Simulation summary

the aqueous equilibrium [MnF3(H2O)3] + F⁻ ⇌ [MnF4(H2O)2]⁻ + H2O was studied in r2SCAN-D4/SMD//B3LYP-D4 with no outer waters (remark: the same calculation in ωB97M-V/SMD missed its lab check; the method's mean absolute error on like measurements is 8.8 log units), where its log10 of the binding constant at 25 °C equals 16.0.